Calculated properties

Compound	Theory	Post-dopant-removal residual energy [eV]	Absolute residual ΔV after dopant removal [Å^3]
Ga for Si in plane 3 (site 4, with 4 Si as neighbours) at a contact of amorphous Co0.50Si0.50 on Si, sample 3	r2SCAN	-0.020	0.82